Task: estimate the G0W0@ωB97X-D3(BJ)//ωB97X-D3(BJ) result for gaseous Ir(hfac)(cod) (name: (1,5-cyclooctadiene)(hexafluoroacetylacetonato)iridium) (remark: not checked against measurements).
Answer: binding energy of occupied level 31 (counted from the highest, with levels of like energy grouped) 18.5 eV, binding energy of occupied level 32 (counted from the highest, with levels of like energy grouped) 19.8 eV, binding energy of occupied level 33 (counted from the highest, with levels of like energy grouped) 20.4 eV, binding energy of occupied level 34 (counted from the highest, with levels of like energy grouped) 21.0 eV, binding energy of occupied level 35 (counted from the highest, with levels of like energy grouped) 21.6 eV and binding energy of occupied level 36 (counted from the highest, with levels of like energy grouped) 22.1 eV

Task: estimate the G0W0@ωB97X-D3(BJ)//ωB97X-D3(BJ) result for gaseous CoCl2(NMe3) (name: dichloro(trimethylamine)cobalt) (remark: not checked against measurements).
Answer: binding energy of occupied level 31 (counted from the highest, with levels of like energy grouped) 30.1 eV